| formula | system | theory | result |
|---|---|---|---|
| [VO2(H2PO4)(OH)]⁻(aq) | tetrahedral, singlet, ligand bound by 1 phosphoryl O, protonated at phosphoryl O ×2; ligand, in any protonation state: phosphate | ωB97M-V/SMD//B3LYP-D4 with no outer waters | Wiberg bond order from V to the ligand's phosphoryl O 0.55; lowest Wiberg bond order from V to oxo 1.69; highest Wiberg bond order from V to oxo 1.76; Wiberg bond order from V to hydroxide 0.84 |
| [VO2(H3PO4)(H2O)3]+ in water | distorted octahedral, singlet, ligand bound by 1 phosphoryl O, protonated at phosphoryl O ×3; ligand, in any protonation state: phosphate | ωB97M-V/SMD//B3LYP-D4 with no outer waters | Wiberg bond order from V to the ligand's phosphoryl O 0.43; lowest Wiberg bond order from V to oxo 1.84; highest Wiberg bond order from V to oxo 1.96; lowest Wiberg bond order from V to water 0.11; highest Wiberg bond order from V to water 0.33 |